DFT results

r2SCAN meta-GGA predicts that Zr4B33 (P-3m1, No. 164) (no spin) has a ρ of 3.99 g/cc, an atomisation energy per atom of 6.42 eV per atom and a density of states at the Fermi level of 0.101 per eV per atom. r2SCAN meta-GGA gives GeSiS4 (I-4, No. 82) a ρ of 2.72 g/cc, an energy above the convex hull of competing phases of 9 meV per atom and an atomisation energy per atom of 3.97 eV per atom. r2SCAN meta-GGA predicts that Fe2Co3In (P-3m1) has a ρ of 8.88 g/cc, an energy above the convex hull of competing phases of 102 meV per atom, an atomisation energy per atom of 4.37 eV per atom and a density of states at the Fermi level of 0.27 per eV per atom. r2SCAN+rVV10 gives NiAlAsSe (P3m1) a ρ of 5.55 g/cc, an energy above the convex hull of competing phases of 133 meV per atom, an atomisation energy per atom of 4.13 eV per atom and a density of states at the Fermi level of 0.43 per eV per atom. r2SCAN meta-GGA gives MnPdPt (Pmm2, No. 25) a ρ of 13.31 g/cc, an atomisation energy per atom of 4.85 eV per atom and a density of states at the Fermi level of 0.429 per eV per atom. r2SCAN meta-GGA gives Ta2Zn4N (P63/mmc) a ρ of 10.72 g/cc, an energy above the convex hull of competing phases of 130 meV per atom, an atomisation energy per atom of 4.14 eV per atom and a density of states at the Fermi level of 0.21 per eV per atom. r2SCAN+U predicts that FeInHf2O6 (P2_1/c, No. 14) has a ρ of 8.09 g/cc and an energy above the convex hull of competing phases of 76 meV per atom. r2SCAN meta-GGA predicts that Cu2Cd2O5 (Fdd2, No. 43) has a ρ of 6.96 g/cc, an energy above the convex hull of competing phases of 85 meV per atom and an atomisation energy per atom of 3.55 eV per atom. r2SCAN+U gives Lu2NiO4 (Pbam, No. 55) a ρ of 9.70 g/cc and an energy above the convex hull of competing phases of 139 meV per atom. r2SCAN meta-GGA predicts that TaNbIr8 (Amm2, No. 38) has a ρ of 20.43 g/cc, an energy above the convex hull of competing phases of 28 meV per atom, an atomisation energy per atom of 7.69 eV per atom and a density of states at the Fermi level of 0.42 per eV per atom. r2SCAN meta-GGA gives Sc5C3As (Pbam, No. 55) a ρ of 3.95 g/cc, an energy above the convex hull of competing phases of 23 meV per atom, an atomisation energy per atom of 5.94 eV per atom and a density of states at the Fermi level of 0.05 per eV per atom. r2SCAN+rVV10 gives HgSe2 (Pa-3, No. 205) a ρ of 7.82 g/cc, an energy above the convex hull of competing phases of 99 meV per atom, an atomisation energy per atom of 2.12 eV per atom and a density of states at the Fermi level of 0.12 per eV per atom. r2SCAN meta-GGA gives triberyllium diphosphide (I4_1/amd, No. 141) a ρ of 2.24 g/cc and an atomisation energy per atom of 3.96 eV per atom. As measured, Be3P2 (cubic, anti-Mn2O3 type, Ia-3) has a density of 2.25 g/cm³ (298 K). r2SCAN meta-GGA gives Zr9C (C2/m, No. 12) a ρ of 6.45 g/cc, an energy above the convex hull of competing phases of 28 meV per atom, an atomisation energy per atom of 6.08 eV per atom and a density of states at the Fermi level of 0.74 per eV per atom. r2SCAN meta-GGA gives MgReN3 (P2_1, No. 4) a ρ of 4.75 g/cc and an atomisation energy per atom of 5.07 eV per atom. r2SCAN meta-GGA gives ReMnGe2 (P2_1/c, No. 14) a ρ of 10.39 g/cc, an energy above the convex hull of competing phases of 100 meV per atom, an atomisation energy per atom of 4.61 eV per atom and a density of states at the Fermi level of 0.42 per eV per atom. r2SCAN+D4 gives zinc monoantimonide (R-3m, No. 166) a ρ of 5.63 g/cc, an energy above the convex hull of competing phases of 83 meV per atom and a density of states at the Fermi level of 0.21 per eV per atom. When ZnSb (Pbca) is measured, the density is 6.383 g/cm³. r2SCAN meta-GGA gives Ba2CuZrN3 (P-1, No. 2) a ρ of 5.51 g/cc, an energy above the convex hull of competing phases of 222 meV per atom and an atomisation energy per atom of 4.87 eV per atom. r2SCAN meta-GGA gives TiGeF6 (R3, No. 146) a ρ of 3.09 g/cc, an energy above the convex hull of competing phases of 10 meV per atom and an atomisation energy per atom of 4.78 eV per atom. r2SCAN meta-GGA gives Li2CaCrC2H2 (P6_3/mmc, No. 194) a ρ of 2.42 g/cc, an atomisation energy per atom of 3.71 eV per atom and a density of states at the Fermi level of 0.214 per eV per atom. r2SCAN+rVV10 gives In5As4P (P2_1, No. 4) a ρ of 5.45 g/cc, an energy above the convex hull of competing phases of 8 meV per atom and an atomisation energy per atom of 3.25 eV per atom. r2SCAN meta-GGA predicts that RhPS (Pca2_1, No. 29) has a ρ of 6.06 g/cc, an energy above the convex hull of competing phases of -215 meV per atom and an atomisation energy per atom of 4.80 eV per atom. In the lab, RhPS (pyrite type) shows a density of 6.14 g/cm³ (298 K, X-ray density). r2SCAN+rVV10 predicts that FeNb4Te4 (Ibam, No. 72) has a ρ of 6.63 g/cc, an energy above the convex hull of competing phases of -5 meV per atom, an atomisation energy per atom of 5.13 eV per atom and a density of states at the Fermi level of 0.46 per eV per atom. r2SCAN meta-GGA gives strontium dicarbide (R-3m, No. 166) a ρ of 3.74 g/cc, an atomisation energy per atom of 5.42 eV per atom and a density of states at the Fermi level of 0.372 per eV per atom. In the lab, SrC2 (I4/mmm) shows a density of 3.26 g/cm³ (X-ray density).